First-principles data

BiAgNa₂Sb₂ in P-4m2, no. 115 / PBEsol / calculated band-gap energy: 0.00 eV
ZrNiF₆ in Fm-3m, no. 225 / MS2 / calculated band-gap energy: 3.29 eV
HfSiC₂ in P3m1, no. 156, under +0.75% shear between [1-100] and [0001] / LDA / calculated band-gap energy: 1.02 eV
rutile TiO₂ / HSEsol / calculated band-gap energy: 3.27 eV [experiment: band gap 3.0 eV (rutile, bulk)]